## hydroxylated α-quartz SiO2(0001) (9.7 geminal OH/nm²), surface O atom (bonded to H and Si, and to Al of the adsorbate; donating an H bond to O; level with the adsorbate-free surface's top heavy atom) beside the adsorbed product of the step O-H* + AlMe3 → O-AlMe2* + CH4, adsorbate coverage of 0.70 per nm²
r2SCAN on r2SCAN+rVV10 geometries results
remark: the product may have lower forms
ground-state q_Bader(O): -1.55 e
QTAIM charge of O in the presence of the core hole, including the hole's charge: -0.94 e